Calculated properties

Within PBE, HfAu2 (I4/mmm) is found to have a formation energy from the elements of -0.58 eV atom⁻¹.